Q: What does r²SCAN+rVV10 give for the band of the umbrella of CH3 bonded to Si (3 modes per cell) at the reacting site after the step O-H* + SiMe3(NMe2) → O-SiMe3* + HNMe2 on hydroxylated α-Al2O3(1-102) (4.1 terminal OH/nm², 4.1 bridging OH/nm²) (lateral cell size 1.2 nm²) (remark: not checked against measurements; the product may have lower forms)?
A: The integrated IR absorption intensity per cell, polarised along the surface normal is 19 km/mol.